Q: What does r²SCAN give for an O atom (bonded to 2 Ga and 1 Zn; 3.04 Å from the defect) at an O vacancy holding one H (charge -1; as H on metal; the missing O was bonded to 1 In, 1 Ga and 1 Zn; nearest metals Zn at 1.5 Å, Ga at 1.9 Å, In at 2.2 Å, Zn at 2.7 Å and In at 3.1 Å) in low-density amorphous InGaZnO4 (5.24 g/cm³) (remark: not checked against measurements; a learned potential made the glass; metals trap two of the electrons, and in HSE06 such forms are almost never as stable as charge +1; without the cell's charged background, about 0.2 eV higher per unit of positive charge; with the core hole its sign may differ)?
A: The initial-state O 1s core-level binding energy shift relative to the O average in the defect-free film is 0.13 eV and the O 1s BE shift (initial state only, same atom, defective minus pristine) is -0.29 eV.